{"formula": "orthorhombic Cu2GeS3", "sg": "#44", "case": "Na on the Cu site, 25% Na doping", "xc": "HSE06", "density of states within about 0.4 eV of the Fermi level [states/eV per atom]": 0.008}
{"formula": "cubic Ti4Co7Ge6", "sg": "#229", "case": "W on the Ge site, on 1 of 12 sublattice sites", "xc": "HSE12s", "density of states within about 0.4 eV of the Fermi level [states/eV per atom]": 0.385}
{"formula": "Zr2Sn3S5Se5", "sg": "Cm", "xc": "LDA", "density of states within about 0.4 eV of the Fermi level [states/eV per atom]": 0.237}
{"formula": "trigonal TiPtS3Te", "sg": "#156", "case": "As on the S site (site 3 of 3), 8.33% As doping", "xc": "HSE06+D3(BJ)", "density of states within about 0.4 eV of the Fermi level [states/eV per atom]": 0.321}